Computed values

monoclinic SnCaO3 (space group P21/c), neutral Ca vacancy, 40-atom cell by DFT-PBEsol → mean outward shift of the defect site's first shell of neighbours 0.153 Å, largest shift of a host atom 0.276 Å
monoclinic Ti7CN6 (space group C2/m), neutral N vacancy (site 2 of 3), 42-atom cell by DFT (r2SCAN) → mean outward shift of the defect site's first shell of neighbours 0.084 Å, largest shift of a host atom 0.093 Å
tetragonal Zn4Pd2Y (space group P42/mnm), neutral Pd vacancy, 28-atom cell by DFT (r2SCAN) → mean outward shift of the defect site's first shell of neighbours -0.051 Å, largest shift of a host atom 0.163 Å
In4Al4As3Sb5 (space group Cm), neutral Al vacancy (next to 2 As and 2 Sb), 32-atom cell by DFT (r2SCAN) → mean outward shift of the defect site's first shell of neighbours -0.222 Å, largest shift of a host atom 0.510 Å
trigonal Zr2HfS6 (space group P-3m1), neutral S vacancy (next to 3 S and 4 Zr), 36-atom cell by DFT (r2SCAN) → mean outward shift of the defect site's first shell of neighbours -0.161 Å, largest shift of a host atom 0.667 Å
trigonal ordered Ga0.5Al0.5P (space group P3m1), neutral P vacancy (site 7 of 8), 48-atom cell by DFT (r2SCAN) → mean outward shift of the defect site's first shell of neighbours -0.174 Å, largest shift of a host atom 0.208 Å
ScMnRh6 (space group Pmmm), neutral Sc-on-Mn antisite, 32-atom cell by DFT (r2SCAN) → mean outward shift of the defect site's first shell of neighbours 0.044 Å, largest shift of a host atom 0.062 Å
tetragonal Cu6PdPt (space group P4/mmm), neutral Pt vacancy, 32-atom cell by DFT (r2SCAN) → mean outward shift of the defect site's first shell of neighbours -0.051 Å, largest shift of a host atom 0.054 Å
tetragonal SnCu2MgTe4 (space group P-42m), neutral Cu vacancy, 32-atom cell by DFT (r2SCAN) → mean outward shift of the defect site's first shell of neighbours -0.059 Å, largest shift of a host atom 0.076 Å
monoclinic Gd2Si2O7 (space group P21/c), neutral O vacancy (site 3 of 4), 44-atom cell by DFT-PBEsol → mean outward shift of the defect site's first shell of neighbours -0.034 Å, largest shift of a host atom 0.625 Å
tetragonal AgAu4La2Ge3 (space group P-4m2), neutral Ag on the Au site (site 3 of 3), 30-atom cell by DFT (r2SCAN) → mean outward shift of the defect site's first shell of neighbours -0.003 Å, largest shift of a host atom 0.039 Å
hexagonal ordered W0.75Mo0.25S1.5Te0.5 (space group P-6m2), neutral Te on the W site (next to 6 S), 36-atom cell by rev-vdW-DF2 → mean outward shift of the defect site's first shell of neighbours 0.191 Å, largest shift of a host atom 0.207 Å
tetragonal CoFe7 (space group I4/mmm), neutral Fe vacancy (site 1 of 3), 32-atom cell by DFT (r2SCAN) → mean outward shift of the defect site's first shell of neighbours -0.105 Å, largest shift of a host atom 0.105 Å
GaAl3As3Sb (space group P3m1), neutral Al-on-Sb antisite, 32-atom cell by DFT (r2SCAN) → mean outward shift of the defect site's first shell of neighbours -0.039 Å, largest shift of a host atom 0.108 Å
KRhTe2 (space group R-3m), neutral Te-on-Rh antisite, 28-atom cell by DFT (r2SCAN) → mean outward shift of the defect site's first shell of neighbours 0.303 Å, largest shift of a host atom 0.306 Å
hexagonal GaZnBa (space group P-6m2), neutral Ga vacancy, 24-atom cell by DFT (r2SCAN) → mean outward shift of the defect site's first shell of neighbours 0.238 Å, largest shift of a host atom 0.238 Å
rhombohedral Al2Nb2Ti3 (space group R-3m), neutral Al on the Ti site (next to 4 Al, 6 Nb and 4 Ti), 28-atom cell by DFT (r2SCAN) → mean outward shift of the defect site's first shell of neighbours 0.001 Å, largest shift of a host atom 0.078 Å
MoCuAl10 (space group P-1), neutral Al vacancy (next to 10 Al, 1 Cu and 1 Mo), 36-atom cell by DFT (r2SCAN) → mean outward shift of the defect site's first shell of neighbours -0.041 Å, largest shift of a host atom 0.240 Å
TaFeCo4 (space group F-43m), neutral Fe-on-Co antisite, 24-atom cell by DFT-PBEsol → mean outward shift of the defect site's first shell of neighbours -0.005 Å, largest shift of a host atom 0.020 Å
cubic MnKRbF6 (space group F-43m), neutral K vacancy, 36-atom cell by DFT (r2SCAN) → mean outward shift of the defect site's first shell of neighbours 0.109 Å, largest shift of a host atom 0.119 Å
rhombohedral PtY8Se3S4 (space group R-3m), neutral Se vacancy, 32-atom cell by DFT (r2SCAN) → mean outward shift of the defect site's first shell of neighbours -0.056 Å, largest shift of a host atom 0.068 Å
monoclinic Al2Sc3YN6 (space group P2/m), neutral Al vacancy, 24-atom cell by DFT (r2SCAN) → mean outward shift of the defect site's first shell of neighbours 0.253 Å, largest shift of a host atom 0.527 Å
tetragonal SnGaAg2Se4 (space group I-4), neutral Ag vacancy (site 2 of 2), 40-atom cell by DFT (r2SCAN) → mean outward shift of the defect site's first shell of neighbours -0.424 Å, largest shift of a host atom 0.483 Å
tetragonal Cu4Ba2GeSb3 (space group P-4m2), neutral Cu vacancy (site 1 of 3), 30-atom cell by DFT (r2SCAN) → mean outward shift of the defect site's first shell of neighbours 0.035 Å, largest shift of a host atom 0.076 Å